First-principles data

GGA-PBEsol predicts that cubic perovskite SrCoO3 (space group Pm-3m) (+2% biaxial strain in the (111) plane, other dimensions held) has a DOS near EF (about ±0.2 eV) of 0.685 states/eV per atom, a degree of spin polarisation around EF of -74.11 %, a maximum local spin moment of 1.837 μB, an energy relative to the unstrained structure of 10.26 meV/atom and an average in-plane stress (tensile positive) of 7.602 GPa. Experimentally, unstrained SrCoO3 (cubic perovskite, Pm-3m) has an ordered moment of 2.1 μB (polycrystal, for Co, electrochemical synthesis).
GGA-PBEsol gives Ni₃As (space group P6₃/mmc) a DOS near EF (about ±0.2 eV) of 0.899 states/eV per atom.
GGA-PBEsol gives Ag₃Cu₃In₂ (space group Pm) a DOS near EF (about ±0.2 eV) of 0.301 states/eV per atom.
vdW-DF-cx gives HfV2TiSi4 (space group R3m) a DOS near EF (about ±0.2 eV) of 0.773 states/eV per atom.